DFT results

r2SCAN on HSE06 geometries run on monoclinic Ga2O3, P_O, charge 0, spin 1/2, on the O site with 3 Ga at a mean 1.91 Å, about Cs symmetry, nucleus: Ga with 4 O at 1.84 to 1.87 Å, 3.06 Å from the atom with the most spin, mean of 2 alike (remark: this charge is never the stable one; the isotropic part lacks core polarization; in a test radical the isotropic part was over 25% off the all-electron value) finished: ⁶⁹Ga isotropic hyperfine coupling = -29.9 MHz, Ga-69 dipolar hyperfine constant A_dip (A∥ = A_iso + 2A_dip) = 1.10 MHz
DD-PBE0 on HSE06 geometries run on GaN, V_Ga–H_i center, charge +1, spin 3/2, about Cs symmetry, nucleus: Ga with 4 N at 1.93 to 1.95 Å, 1.94 Å from the atom with the most spin, mean of 2 alike (remark: a state with opposed spins is lower; the ground state is unsure; the isotropic part lacks core polarization) finished: ⁶⁹Ga isotropic hyperfine coupling = -32.6 MHz, Ga-69 dipolar hyperfine constant A_dip (A∥ = A_iso + 2A_dip) = -0.40 MHz
PBEsol on HSE06 geometries run on InGaZnO4 in P2/m, Al_Ga–N_O center, Ga and Zn ordered in rows, charge +2, spin 1/2, on the O site with 2 Ga and 2 Zn at a mean 1.99 Å, about Cs symmetry, nucleus: Ga with 5 O at 1.87 to 2.17 Å, 4.23 Å from the atom with the most spin, mean of 2 alike (remark: the isotropic part lacks core polarization) finished: ⁶⁹Ga isotropic hyperfine coupling = -3.38 MHz, Ga-69 dipolar hyperfine constant A_dip (A∥ = A_iso + 2A_dip) = 0.17 MHz